Simulation summary

crystal  symmetry  system  theory  remark  formation enthalpy [eV]
Ga5AlP2As4  P3m1  neutral P-site vacancy (site 1 of 2), 36-atom supercell, referenced to the pure elements  WC  doubtful: it includes the strain energy of another functional's geometry  3.20